First-principles data

When rocksalt MgO with 4 Mg replaced by Be in a supercell of 16 formula units (one quasi-random cell, (001) film clamped to the lattice of TiN, space group P1, pseudocubic axes a ≤ b) is calculated with r²SCAN+rVV10 (remark: this method missed its lab check; the film keeps a shear from its dopants' order; r2SCAN+rVV10 missed a lab check of how strain shifts anatase's soft mode), the b-axis soft-mode contribution normalized to the b-axis ionic dielectric constant is 0.11 and the soft-mode fraction of the ionic dielectric constant along c is 0.07.